DFT results

holmium-doped ZrO$_{2}$ in the polar Pca2_1 phase, Ho on 6.25% of cation sites with compensating V_O on 1.56% of O sites, no applied stress, random alloy modelled by one Zr$_{30}$Ho$_{2}$O$_{63}$ SQS, single-domain, axis convention: 1 the longest axis, 3 parallel to P on the fluorite-referenced branch by HSE06 (remark: not checked against measurements) => piezo coefficient d33 -1.4 pm/V, piezo coefficient d31 -3.3 pm/V, piezo coefficient d32 -2.7 pm/V, piezo coefficient d15 -3.6 pm/V, piezo coefficient d24 7.5 pm/V, effective piezoelectric coefficient d33,f of a clamped film along c -3.15 pm/V
wurtzite-type GaN with magnesium substituted on 12.5% and tungsten on 4.17% of the cation sites, single-domain, fully relaxed Ga$_{40}$Mg$_{6}$W$_{2}$N$_{48}$ supercell, one special quasi-random structure by LDA (remark: the same calculation in r2SCAN+rVV10 missed its lab check) => piezo coefficient d33 4.4 pm/V, piezo coefficient d31 -2.0 pm/V, piezo coefficient d15 -3.4 pm/V, effective piezoelectric coefficient d33,f of a clamped film along c 3.15 pm/V
polar o-phase ZrO$_{2}$ (Pca21, No. 29) with anion-site fractions of 1.56% N and 1.56% H, zero stress, Zr$_{32}$O$_{62}$NH supercell, single domain, axis 1 ∥ long axis, axis 3 ∥ P (fluorite reference) by r2SCAN+rVV10 (remark: not checked against measurements) => piezo coefficient d33 -2.1 pm/V, piezo coefficient d31 -2.2 pm/V, piezo coefficient d32 -3.2 pm/V, piezo coefficient d15 -2.7 pm/V, piezo coefficient d24 8.0 pm/V, effective piezoelectric coefficient d33,f of a clamped film along c -3.81 pm/V
w-Al$_{0.67}$Sc$_{0.33}$N:(Hf,C) with Hf substituting 8.33% of cations and C substituting 8.33% of anions, single-domain, fully relaxed Al$_{28}$Sc$_{16}$Hf$_{4}$C$_{4}$N$_{44}$ supercell, one special quasi-random structure by LDA (remark: the same calculation in r2SCAN+rVV10 missed its lab check) => piezo coefficient d33 55.7 pm/V, piezo coefficient d31 -18.8 pm/V, piezo coefficient d15 -1.6 pm/V, effective piezoelectric coefficient d33,f of a clamped film along c 22.24 pm/V
polar orthorhombic (Pca21) HfO2 with Pr on 18.8% of the cation sites and compensating vacancies on 4.69% of the O sites, stress-free, one quasi-random Hf26Pr6O61 cell, single domain, axis 1 the long one and 3 along the polarization as counted from fluorite by LDA (remark: not checked against measurements; the polar phase is strongly distorted) => piezo coefficient d33 -2.0 pm/V, piezo coefficient d31 -1.0 pm/V, piezo coefficient d32 -0.1 pm/V, piezo coefficient d15 1.7 pm/V, piezo coefficient d24 6.0 pm/V, effective piezoelectric coefficient d33,f of a clamped film along c -2.45 pm/V
polar orthorhombic (Pca21) Hf0.5Zr0.5O2 with Sc on 6.25% of the cation sites and H on 3.12% of the anion sites, stress-free, one quasi-random Hf15Zr15Sc2O62H2 cell, single domain, axis 1 the long one and 3 along the polarization as counted from fluorite by r2SCAN+rVV10 (remark: not checked against measurements) => piezo coefficient d33 -2.0 pm/V, piezo coefficient d31 -2.2 pm/V, piezo coefficient d32 -2.5 pm/V, piezo coefficient d15 -2.5 pm/V, piezo coefficient d24 6.8 pm/V, effective piezoelectric coefficient d33,f of a clamped film along c -3.48 pm/V
polar orthorhombic (Pca21) Hf$_{0.5}$Zr$_{0.5}$O$_{2}$ with Ga on 6.25% of the cation sites and P on 6.25% of the cation sites, no applied stress, random alloy modelled by one Hf$_{14}$Zr$_{14}$Ga$_{2}$P$_{2}$O$_{64}$ SQS, single-domain, axis convention: 1 the longest axis, 3 parallel to P on the fluorite-referenced branch by HSE06 (remark: not checked against measurements; functionals disagree widely) => piezo coefficient d33 0.7 pm/V, effective piezoelectric coefficient d33,f of a clamped film along c -2.43 pm/V
polar Pca2₁ phase of ZrO$_{2}$ with 6.25 cat.% Sc and H on 3.12% of anion sites, no applied stress, random alloy modelled by one Zr$_{30}$Sc$_{2}$O$_{62}$H$_{2}$ SQS, single-domain, axis convention: 1 the longest axis, 3 parallel to P on the fluorite-referenced branch by PBEsol (remark: not checked against measurements) => piezo coefficient d33 -2.2 pm/V, piezo coefficient d31 -2.1 pm/V, piezo coefficient d32 -3.1 pm/V, piezo coefficient d15 -3.0 pm/V, piezo coefficient d24 8.8 pm/V, effective piezoelectric coefficient d33,f of a clamped film along c -3.85 pm/V
polar orthorhombic (Pca21) Hf0.5Zr0.5O2 with Sc on 3.12% of the cation sites and F on 1.56% of the anion sites, stress-free, one quasi-random Zr16Hf15ScO63F cell, single domain, axis 1 the long one and 3 along the polarization as counted from fluorite by PBEsol (remark: not checked against measurements) => piezo coefficient d33 -2.1 pm/V, piezo coefficient d31 -2.4 pm/V, piezo coefficient d32 -2.4 pm/V, piezo coefficient d15 -2.9 pm/V, piezo coefficient d24 8.2 pm/V, effective piezoelectric coefficient d33,f of a clamped film along c -3.69 pm/V
polar orthorhombic (Pca21) ZrO2 with Y on 12.5% of the cation sites, Si on 6.25% of the cation sites and compensating vacancies on 3.12% of the O sites, stress-free, one quasi-random Zr26Y4Si2O62 cell, single domain, axis 1 the long one and 3 along the polarization as counted from fluorite by r2SCAN (remark: not checked against measurements) => piezo coefficient d33 -1.7 pm/V, piezo coefficient d31 0.0 pm/V, piezo coefficient d32 -2.2 pm/V, piezo coefficient d15 1.8 pm/V, piezo coefficient d24 15.0 pm/V, effective piezoelectric coefficient d33,f of a clamped film along c -2.41 pm/V
FE o-phase HfO$_{2}$ (Pca2_1) containing substitutional La (12.5% of cations, filling adjacent bc cation planes in turn) and compensating O vacancies (3.12% of O sites), zero stress, Hf$_{28}$La$_{4}$O$_{62}$ supercell, single domain, axis 1 ∥ long axis, axis 3 ∥ P (fluorite reference) by r2SCAN (remark: not checked against measurements) => piezo coefficient d33 -0.8 pm/V, piezo coefficient d31 -1.7 pm/V, piezo coefficient d32 -1.2 pm/V, piezo coefficient d15 -0.4 pm/V, piezo coefficient d24 10.4 pm/V, effective piezoelectric coefficient d33,f of a clamped film along c -1.70 pm/V
polar orthorhombic (Pca21) ZrO$_{2}$ with Ge on 6.25% of the cation sites and Ce on 6.25% of the cation sites, no applied stress, random alloy modelled by one Zr$_{28}$Ge$_{2}$Ce$_{2}$O$_{64}$ SQS, single-domain, axis convention: 1 the longest axis, 3 parallel to P on the fluorite-referenced branch by HSE06 (remark: not checked against measurements; the polar phase is strongly distorted; uncertain, as one strain is very soft) => piezo coefficient d33 -13.2 pm/V, piezo coefficient d31 6.4 pm/V, piezo coefficient d32 -17.8 pm/V, piezo coefficient d15 -86.7 pm/V, piezo coefficient d24 42.9 pm/V